DFT results

| Compound | Space group | System | Functional | Result |
|---|---|---|---|---|
| Ni2CuSn | Fm-3m | +3% shear strain between [110] and [001] | HSE06 | calculated band gap 0.0 eV |
| Ti4ZnRh | P4/nmm, No. 129 | at a pressure of 16 GPa | r2SCAN | volume 14 Å³ per atom |